Calculated properties

Fe3 La1 O9 Sr2 [P3̄m1, no. 164], -0.5% biaxial strain in the (0001) plane; DFT-HSE06; calculated band gap Eg 0.0 eV
ordered Cu₂Sn₀.₅Ge₀.₅Te₃ [Cm, no. 8], +1% uniaxial strain along [010], other dimensions held; DFT-r2SCAN; calculated band gap Eg 0.0 eV
Mo1 N4 Na2 Si1 [I4̄, no. 82]; DFT-r2SCAN; bulk modulus B0 85 GPa
S1 Sc2 Se1 Te1 [Pm, no. 6]; HSE06+D3(BJ); average electron effective mass 0.42 mₑ